Compound; Space group; Case; Functional; Remark; Result
MoO2F2* dissociation to MoOF2* + O* on C2H5/Mo(110) with 3.6 C2H5 species/nm²; -; 1.12 nm² cell; rev-vdW-DF2; the layer rearranges into a higher form than its reference, and a lower one may exist; "Mo-O distance in the transition state (breaking bond) 2.81 Å; magnitude of the transition state's imaginary frequency (rigid slab) 54 cm-1; net Bader charge on the adsorbate in the transition state -2.03 e; zero-point correction to the forward barrier -0.02 eV"
CH2C on N/Ir(111) at an N precoverage of 3.9 atoms/nm²; -; 1.03 nm² cell; rev-vdW-DF2; this method missed its lab check on clean surfaces; "formation energy (against CH4(g) and H2(g)) 1.77 eV; change in adsorption energy from the clean surface (positive if weaker) 0.42 eV"
monolayer SnSiSSe in the SnS structure (Si, Se above, Sn, S below); -; relaxed from a polar start; r²SCAN+rVV10; "not checked against measurements; another form is lower than the polar one"; "valence band maximum relative to the vacuum above (at 0.82 of the way from Γ to X) -5.378 eV; conduction band minimum relative to the vacuum above (at 0.12 of the way from Y to S) -4.275 eV"
t-zirconium oxide; -; cobalt substitutional on zirconium; r²SCAN with HSE06 band edges; "less sure for a partly filled d or f shell; a charge may not be stable; a lower state may be missing; an unsure finite-size correction; the host's gap may be too narrow; this method missed its lab check"; "transition level above valence band (-4/-5) 5.71 eV; transition level below conduction band (-4/-5) 0.00 eV"
metal-insulator-metal stack of monoclinic (010) ZrO2 with (001) TiN electrodes and an additional oxygen dose of 5.5 × 10¹⁴ atoms/cm²; -; "N atom (bonded to 6 Ti at 2.04 to 2.26 Å; 2.0 Å from the defect's centre; 4.3 Å into the electrode from the electrode's other outer plane) at interstitial H (3.3 Å into the electrode from the electrode's outer plane) in a stack"; r²SCAN ΔSCF; "atoms' shifts narrowly missed their lab check; one small model of the interface; a lower structure may be missing"; "core-level N 1s binding energy (from the Fermi level, calibrated to one measured line) 397.03 eV; core-level N 1s binding-energy shift (relative to the mean line inside the electrode without the defect) -0.15 eV"
m-hafnium dioxide; -; lutetium substitutional on hafnium neighboring a sulfur substitutional on oxygen, charge +1, on the O site with 3 Hf at 2.04 to 2.14 Å, atom: O with 1 S at 1.72 Å, 2 Hf at 2.14 to 2.49 Å and 1 Lu at 2.21 Å, 1.7 Å from the defect; r²SCAN ΔSCF; such values missed their lab check; "core-level O 1s binding-energy shift (relative to the same site in the perfect crystal) 2.07 eV; core-level O 1s binding-energy shift (relative to the mean over O's sites in the perfect crystal) 1.83 eV; initial-state part of the O 1s shift (relative to the same site in the perfect crystal) 2.24 eV; final-state (screening) part of the O 1s shift (relative to the same site in the perfect crystal) -0.17 eV"
Zn replacing Al near the interface of an amorphous Al2O3 layer on amorphous InGaZnO4; -; 4.9 Å into the amorphous Al2O3 from interface 2, at a site bonded to 5 O; DFT-HSE06; one site in one model; "net spin moment (charge state 0) 1 μB; length of the Zn atom's shortest bond, to O (charge state 0) 1.873 Å; intrinsic atomic orbital (IAO) charge of the Zn atom (charge state 0) 1.57 e; largest Hirshfeld spin of one atom, on O (charge state 0) 0.79 μB"
hydroxylated α-cristobalite SiO2(101) (single silanols, 4.9 OH/nm²); -; "band of the bend of CH bonded to two C and Ru (mixed with the Si-O stretch of OH bonded to Ru and Si; the 5th highest in wavenumber of 5 such; 6 modes per cell) at the reacting site before the step O-Ru(C5H5)* + H2O + H2O → O-Ru(OH)* + CpH + H2O (earlier: RuCp2 binds at O-H and loses Cp as CpH), 1.6 nm² cell"; rev-vdW-DF2; not checked against measurements; infrared intensity (per cell, field normal to the surface) 72 km/mol
isolated Au adatom on Ru(0001) under 1.5% biaxial tensile strain; -; -; r²SCAN+rVV10; "not checked against measurements; the program warned about an electronic state"; hopping diffusion barrier in the easiest direction 0.117 eV
non-crystalline SiC hydrogenated to 42 at.% H (cell formula Si40C44H60); -; reaction Si-C + CH3OH → Si-OCH3 + H-C of one molecule with one Si-C bond, at one 1.86 Å bond picked as typical, with the attacked Si bonded to 1 H and 3 C, and the leaving C to 4 Si at angles of 95°, 104° and 109° to the bond, at the transition state; r²SCAN+rVV10; the glass is a bond-switching model; "Bader charge of the attacked Si 2.79 e; Bader charge of the leaving C -2.48 e; Bader charge of the molecule's O -1.35 e; Bader charge of the transferred H 0.54 e"
interstitial O in amorphous Ga-Zn oxide (Ga:Zn = 1:2); -; charge 0, as a peroxide ion, with O bonded to Ga at 1.97 Å, Zn at 2.29 Å, and O bonded to Zn at 2.05 Å, Ga at 2.11 Å, Zn at 2.21 Å; DFT-r2SCAN; a learned potential made the glass; "O-O bond length 1.477 Å; highest harmonic wavenumber of the defect's atoms, with the host held 892 cm-1; mean Bader charge of that O -0.71 e"
first transition state for Si–N bond cleavage in SiF3-NHSi(CH3)3 (SiCN cluster model) by HF in water; -; "3 further explicit waters, etchant at 1 mol/L, associative path; at this point: Si-F forms and 2 H transfers"; B3LYP-D4/C-PCM; -; "Si-N distance (bond to the leaving group) 1.685 Å; magnitude of the imaginary frequency 242 cm-1; Si-F distance (forming bond) 2.288 Å; angle between the forming bond and the bond to the leaving group 82 degrees"
disilicon dinitride oxide (Si2N2O); Cmc21, no. 36; oxygen on the nitrogen site, net spin 1 μB at charge 0 and 0 μB at charge -1, in a metastable form at charge -1; DD-r²SCAN; "one charge is never the lowest (negative U); such values missed their lab check"; "vertical emission energy if radiative (electron capture at charge 0) 0.98 eV; vertical photoionization energy (electron release from charge -1) 4.04 eV; vertical emission energy if radiative (hole capture at charge -1) 4.01 eV; vertical photoionization energy (hole release from charge 0) 7.07 eV"
amorphous In-Ga-Zn oxide (In:Ga:Zn = 4:2:3); -; "O atom (bonded to 1 In and 2 Ga; 2.62 Å from the defect) at an O vacancy with one H 2.2 Å away (charge -1; as H on metal; the missing O was bonded to 2 In and 2 Ga; the metals nearest to the vacant site are In at 1.5 Å, Zn at 1.7 Å, In at 2.3 Å, Ga at 2.8 Å and Ga at 3.7 Å)"; DFT-r2SCAN; "such values missed their lab check; a learned potential made the glass; metals trap two of the electrons, and in HSE06 such forms are almost never as stable as charge +1; the sign means little, as η is near 1"; "quadrupole coupling C_Q of ¹⁷O -4.00 MHz; field-gradient asymmetry η 0.93"
B substituting for Ta in amorphous Ni50Ta50; -; mean over sites; PBEsol on r²SCAN geometries; "not checked against measurements; a learned potential made the glass; some hops differ from the host atom's; only 1 site gave a value; sites were chosen for an easy hop of the host's atom"; binding energy to a neighbouring Ta vacancy (positive if they attract) -0.28 eV
splitting of chemisorbed AlHI into adsorbed AlI and a hydrogen adatom on Al-terminated NiAl(100); -; -; optB88-vdW//rev-vdW-DF2; this method puts whole depositions too far uphill; reaction energy (each species adsorbed separately) -0.36 eV
AlH(CH3) on Al-terminated γ-TiAl(110) with 17.5 F nm⁻² preadsorbed; -; 1.37 nm² cell; RPBE//rev-vdW-DF2; "the same calculation in rev-vdW-DF2 missed its lab check on clean surfaces; the surface itself rearranges; the layer rearranges into a lower form than its reference; the search may have missed a lower arrangement of the layer; may include a further rebuilding of the surface; it binds differently on the clean surface"; change in adsorption energy from the clean surface (positive if weaker) 0.41 eV
vanadium(III) nitride (VN); P-6m2, no. 187; vacancy-mediated silver diffusion, on N's site, paired with a vacancy of N, rich limits set by the pure elements or spontaneous vacancies, ignoring other compounds; optB86b-vdW on r²SCAN geometries; "the same calculation in r2SCAN missed its lab check; an upper bound; diffusion in real samples may be far faster"; "activation energy of diffusion with equilibrium vacancies (V-rich) 3.45 eV; activation energy of diffusion with equilibrium vacancies (N-rich) 6.19 eV"
short-circuited VN(111)/wz-Al0.86Sc0.14N(0001)/VN(111) heterostructure with each electrode terminated by its N plane; -; 8 cation planes thick, ordered alloy with zigzag chains of the rarer cation, rock-salt VN strained to fit the film, abrupt single-domain model; RPBE on r²SCAN+rVV10 geometries; "the same calculation in HSE06 missed its lab check; an electrode reconstructed"; "electron barrier (interface that the polarization points away from) 2.50 eV; electron barrier (interface that the polarization points toward) 2.64 eV; hole barrier (interface that the polarization points away from) 1.02 eV; hole barrier (interface that the polarization points toward) 0.88 eV"
aqueous equilibrium [Cu(C2H4NO2)2(H2O)2] + C2H4NO2⁻ ⇌ [Cu(C2H4NO2)3]⁻ + 2 H2O; -; ligand, in any protonation state: glycinate; r²SCAN-D4/SMD//B3LYP-D4 with 12 explicit outer waters; "the same calculation in ωB97M-V/SMD missed its lab check; the method's mean absolute error on like measurements is 2.9 log units"; log10 of the binding constant at 25 °C 0.7
gas-phase dissociative electron attachment e⁻ + VH(vinyl)3 → V(vinyl)3⁻ (rearranged) + H; -; -; CCSD(T)//ωB97X-D3(BJ); "not checked against measurements; some of this molecule's thresholds have a large triples correction"; thermochemical threshold energy at 0 K 1.03 eV
amorphous Ga2O3; -; "O atom (bonded to 4 Ga; to 3 Ga without the defect; 3.25 Å from the defect) at interstitial H (charge -1; as a hydroxyl; nearest metals Ga at 2.4 Å, Ga at 2.5 Å, Ga at 2.7 Å, Ga at 3.3 Å and Ga at 3.3 Å)"; HSE06 on r²SCAN geometries; "such values missed their lab check; a learned potential made the glass; metals trap two of the electrons; includes a lasting rearrangement of the glass"; quadrupole coupling C_Q of ¹⁷O 3.44 MHz
gaseous ZnCl(NC4H8); -; name: chloro(pyrrolidino)zinc; binary-encounter-Bethe (BEB) theory on Hartree-Fock orbitals with an ωB97M-V threshold; this method missed its lab check; peak total electron-impact ionization cross section 17.6 Å²
ferroelectric Pca2_1 Hf0.5Zr0.5O2(001) film sandwiched between Pd(110) electrodes under short-circuit conditions; -; 8 cation planes thick, ordered alloy, fcc Pd strained to fit the film, abrupt single-domain model, polarization counted from cubic fluorite; spin-polarized r²SCAN+rVV10 on geometries relaxed without spin; "the same calculation in HSE06 missed its lab check; an electrode reconstructed"; "electron barrier (interface that the polarization points away from) 2.53 eV; electron barrier (interface that the polarization points toward) 3.01 eV; hole barrier (interface that the polarization points away from) 2.07 eV; hole barrier (interface that the polarization points toward) 1.60 eV"
amorphous ternary oxide containing indium and gallium in a mole ratio of 3 to 1; -; "O atom (bonded to 2 In and 1 Ga; 3.21 Å from the defect) at interstitial H (charge -1; as a hydroxyl; nearest metals Ga at 2.7 Å, Ga at 2.7 Å, In at 2.8 Å, In at 2.8 Å and Ga at 3.2 Å)"; HSE06 on r²SCAN geometries; "such values missed their lab check; a learned potential made the glass; metals trap two of the electrons, and in HSE06 such forms are almost never as stable as charge +1; includes a lasting rearrangement of the glass"; quadrupole coupling C_Q of ¹⁷O 5.32 MHz
Σ9(221)[1-10] STGB in CsCl-type RuAl with Mn substituted for Al; -; 1.25 solute atoms per nm²; PBEsol + Landauer transport; "the same calculation in r2SCAN missed its lab check on pure metals' clean boundaries; the solute hardly binds there; the solute's site lies off the boundary plane; what a magnetic solute adds depends strongly on the functional; may not be converged"; "specific resistance of one spin channel alone (spin up) 1.90 fΩ m²; specific resistance of one spin channel alone (spin down) 1.78 fΩ m²"
hexagonal lanthanum(III) oxide; -; antimony substitutional on lanthanum, charge -1, spin 1/2, about Cs symmetry, nucleus: La with 7 O at 2.36 to 2.79 Å, 3.48 Å from the atom with the most spin, mean of 2 alike; DFT-HSE06; "this charge is never the stable one; the isotropic part lacks core polarization"; "principal ¹³⁹La hyperfine value (smallest in size) 1.03 MHz; principal ¹³⁹La hyperfine value (middle in size) 2.26 MHz; principal ¹³⁹La hyperfine value (largest in size) 14.1 MHz"
OsAl; Pm-3m; Pd on Os's site; optB86b-vdW on r²SCAN geometries; not checked against measurements; solution energy (against bulk Pd and bulk Os) -1.16 eV
unterminated amorphous Al2O3; -; one impact of a neutral 35 eV Ar atom, incident along the normal, aimed at a point 0.1 Å from the highest Al atom, on a line that passes 0.10 Å from Al 0.5 Å below the top and 1.69 Å from O at the top, slab at 0 K, depths below the host's highest atom, negative above it; r²SCAN molecular dynamics; "one trajectory, not a mean; a learned potential made the glass"; "kinetic energy of the projectile (at 71.3 fs) 1.39 eV; kinetic energy of the projectile (at 95.1 fs) 1.41 eV; kinetic energy of the projectile (at 120.7 fs) 1.40 eV"
rhodium monosilicide (RhSi); Pnma, no. 62; Cd solute, rich limits set by the pure elements or spontaneous vacancies, ignoring other compounds; RPBE on r²SCAN geometries; the same calculation in r2SCAN missed its lab check; "equilibrium activation energy of diffusion by Si vacancies, from its most stable site (Rh-rich) 1.86 eV; equilibrium activation energy of diffusion by Si vacancies, from its most stable site (Si-rich) 4.87 eV"
Cu(acac)2* -> Cu(acac)* + acac* on θ-CuAl2(001) (Al-terminated), CH3 precoverage 3.8 per nm²; -; 1.83 nm² cell, acac: acetylacetonate; r²SCAN+rVV10//rev-vdW-DF2; "the same calculation in rev-vdW-DF2 missed its lab check on clean surfaces' barriers; the surface itself rearranges; an adsorbed state may be short-lived; it may split as it lands; the search may have missed a lower arrangement of the layer"; activation barrier from the adsorbed reactant 0.48 eV
amorphous mixed oxide of indium, gallium and zinc in the atomic proportions 1:4:1; -; nearest metal to an H on metal at an O vacancy holding one H (charge +1); LAK ΔSCF on r²SCAN geometries; "not checked against measurements; a learned potential made the glass"; scatter (1σ) of the core-level Ga 2p binding-energy shift (over 21 sites where that is Ga) 0.31 eV